{"compound": "Si", "space_group": "Fd3̄m", "system": "ordered alloy formed by replacing 1 out of every 16 Si atoms with Pb, charge-neutral Si₁₅Pb cell with F4̄3m symmetry, under [111] uniaxial tensile stress, remaining stresses zero", "method": "HSE06 on r2SCAN geometries", "remark": "not checked against measurements; a rough estimate, from a coarse k-mesh; earlier instabilities weren't tested", "ideal tensile strength estimated at the r2SCAN peak strain [GPa]": 20.5}
{"compound": "GaN", "space_group": "P6₃mc", "system": "ordered alloy formed by replacing 1 out of every 4 Ga atoms with In, wurtzite phase, neutral Ga₃InN₄ cell with P3m1 symmetry, In ordered in complete (0001) layers, under uniaxial tensile stress along [0001]", "method": "r2SCAN meta-GGA", "remark": "not checked against measurements; earlier instabilities weren't tested", "ideal tensile strength (first maximum of the true stress) [GPa]": 32.0, "critical engineering strain εc at peak tensile stress [%]": 14, "change in ideal tensile strength relative to the pure host [%]": -7.5}
{"compound": "fcc Cu Σ5(310)[001] STGB (Se on a host site at the boundary)", "system": "uniaxial tensile strain along the GB normal at 0 K with fixed transverse dimensions, one selenium atom per 0.20 nm² of GB, bicrystal of 40 sites, 3.6 Å wide at its narrowest, 12 Å between GBs", "method": "GGA-PBEsol", "remark": "not checked against measurements; usually a few % past an instability", "maximum normal stress in a first-principles tensile test [GPa]": 13.2}
{"compound": "Σ9 (114)[1-10] symmetric tilt grain boundary in bcc Mo", "system": "uniaxial tensile strain along the GB normal, no Poisson contraction, 0 K, 36-site bicrystal, narrowest width 4.5 Å, GB separation 14 Å, cutoff energy 520 eV", "method": "RPBE", "remark": "not checked against measurements; usually a few % past an instability", "maximum normal stress in a first-principles tensile test [GPa]": 24.8}